[r²SCAN+rVV10//rev-vdW-DF2] the reaction CH3CHO* + O* → CH2CHO* + OH* on Ru(0001) (remark: not checked against measurements): reaction energy (each species adsorbed separately) = 0.18 eV
[HSE06-D3(BJ)//r²SCAN+rVV10] m-HfO₂(-111) chlorinated to 9.2 Cl per nm², ligand transfer Cl* + Sn(acac)2 → acac* + SnCl(acac), which hands acac to a top Hf atom (originally bonded to 4 O and 3 Cl), surface area of 1.31 nm² per cell (remark: not checked against measurements; a far lower form of the product probably exists; includes the strain of a crowded layer): reaction energy (from the separated reactants to the separated products) = -0.29 eV, reaction energy (from the separated reactants to the adsorbed products, before desorption) = -1.18 eV, desorption energy of the gaseous product = 0.88 eV
[r²SCAN+rVV10//rev-vdW-DF2] the reaction RhCl(CO)* → Rh(CO)* + Cl* on Al/Rh-terminated RhAl(110) (remark: this method puts whole depositions too far uphill): reaction energy (each species adsorbed separately) = 0.27 eV
[r²SCAN+rVV10] Si₀.₅Ge₀.₅(100) 2×1 with a single Cl bonded to each dimer atom, etch step (*Ge)2GeCl2 + H(g) → (*Ge)GeHCl2 + *Ge• (H• breaking the Ge-Ge back bond; once the site has reacted with 1 Cl2), at a site where one Ge atom starts bonded to Cl at 2.14, Cl at 2.25, Ge at 2.43, Ge at 2.53 Å, 1.22 nm² cell (remark: not checked against measurements; includes the strain of a crowded layer; one random arrangement of the alloy): reaction energy (from the separated reactants to the product) = -2.24 eV